{"formula": "amorphous Ca0.9Mg0.1O1 on Ga2AsSb", "xc": "dielectric-dependent PBE0", "remark": "a learned potential made the glass; this method failed its lab check", "calculated E_g,ins [eV]": 4.812}
{"formula": "amorphous B2Hf2O7 on a 4H-SiC substrate", "xc": "dielectric-dependent PBE0", "remark": "a learned potential made the glass", "calculated E_g,ins [eV]": 7.322}